Computed values

Within LDA, hexagonal WRh3(0001) (P63/mmc, No. 194) (4.3 Å film) is found to have a computed energy gap of 0.00 eV.
The (110) surface of TiVGe2Si2 (F222) (8.4 Å film) was studied in PBEsol, where its computed energy gap equals 0.00 eV.
GeHf3Sn2N8 (Pm) was studied in PBEsol, where its computed energy gap equals 1.02 eV.
Measurements on bulk SiO2 (amorphous, fused silica) find a band gap of 9.0 eV (298 K). Within HSE06@PBE, the (110) surface of orthorhombic tridymite (silica) (C2221, No. 20) (4.4 Å film) is found to have a computed energy gap of 7.37 eV.